| compound | symmetry | functional | remark | B_0 [GPa] |
|---|---|---|---|---|
| Ti4IrZn | P4/mmm | PET-OMat-S (machine-learned potential) | - | 133 |
| VTi3CN | Imm2 | MACE-MPA-0 (machine-learned potential) | - | 175 |
| ordered GaTe0.5Se0.5 | P4mm | PBEsol | - | 50 |
| ZnSrBaSeO6 | F-43m | PBEsol | - | 139 |
| Fe2PdAl3 | P-3m1 | MACE-MPA-0 (machine-learned potential) | - | 138 |
| GaSn2CuO4 | C2/m | HSE12s | - | 67 |
| CdInGaTe4 | I-4 | PET-OMat-S (machine-learned potential) | - | 23 |
| Pd2AgZn | P4/mmm | PET-OMat-S (machine-learned potential) | - | 126 |
| TaHf3CN3 | Pmmm | MACE-MPA-0 (machine-learned potential) | - | 305 |
| PtTi2S4Se2 | P3m1 | HSE06+D3(BJ) | - | 52 |
| In3Gd2La | P4/mmm | PBEsol | - | 56 |
| AuPtCa2N | P4/mmm | PBEsol | - | 87 |
| quaternary Heusler GaCoFeCr | F-43m | PET-OMat-S (machine-learned potential) | - | 176 |
| Sr3YO | Pm-3m | LDA | - | 36 |
| Zr3Te4 | R-3m | rVV10 | - | 40 |
| AuRh3Ta4 | I4/mmm | PBEsol | - | 252 |
| ZrNbCSn | P-3m1 | PBEsol | - | 154 |
| Hg4CsP2As | P4/mmm | PBEsol | - | 27 |
| MnHgBeTe3 | Imm2 | PBEsol | not the ground state | 48 |
| PtWZr6 | I4/mmm | PBEsol | - | 123 |
| Ta2CrCo3 | R-3m | PBEsol | - | 273 |
| AuAgLaMg | R3m | PBEsol | - | 68 |
| YScPtPd | F-43m | vdW-DF2 | - | 97 |
| Cu2NiMo | P4mm | MACE-MPA-0 (machine-learned potential) | - | 171 |
| Al5P2As2Sb | R3m | PET-MAD-S 1.6 (machine-learned potential) | - | 67 |
| AuTe2S | Cm | PBEsol | - | 41 |
| Pt3TeSe5 | P3m1 | rVV10 | - | 55 |
| HfNbSn | I4/mmm | N12 | - | 143 |
| Sr6SbAs2Br3 | C2/m | PBEsol | - | 28 |
| MgLi2BrCl3 | Amm2 | PET-OMat-S (machine-learned potential) | - | 22 |
| AuIn5S4Se4 | P-42m | PET-OMat-S (machine-learned potential) | - | 26 |
| CuAu7 | Fm-3m | PBEsol | - | 173 |